Calculated properties

formula; symmetry; theory; shear modulus μ [GPa]; modulus of elasticity in tension [GPa]; lateral contraction ratio ν; ρ [g/cm³]; bulk modulus [GPa]; universal anisotropy index (5G_V/G_R + K_V/K_R − 6); lab value
RuP3O9; P-1; r2SCAN; 31.2; 66.7; 0.07; 3.07; 22.9; 1.9; -
PtGeSeS₂; C2/m, monoclinic; r2SCAN+rVV10; 15.1; 38.7; 0.29; 6.04; 23.6; 4.4; -
SrCaCr(PO4)2; P-1; r2SCAN+U; 31.8; 84.0; 0.32; 3.73; 72.7; 2.7; -
platinum digermanide; P2₁/c, monoclinic; r2SCAN; 35.8; 98.0; 0.37; 10.3; 120; 1.3; -
Sc₅SiS₅; C2/m, monoclinic; r2SCAN; 58.3; 142; 0.22; 3.16; 83.3; 0.37; -
gallium mononitride; P4₂/mnm, tetragonal; r2SCAN; 94.0; 241; 0.28; 5.84; 183; 0.14; "GaN (P63mc): Poisson's ratio 0.18 (single crystal, 298 K); GaN (hexagonal, P63mc): density 6.1 g/cm³ (293 K), bulk modulus 188 GPa; GaN (wurtzite, P63mc): shear modulus 121 GPa (single crystal, indentation), Young's modulus 287 GPa"
Ti₃Co₂Au₃; P6̄2m, hexagonal; r2SCAN; 73.3; 190; 0.30; 11.8; 155; 0.14; -
HfRhPtAu; I4̄m2, tetragonal; r2SCAN; 86.5; 229; 0.32; 17.1; 215; 0.68; -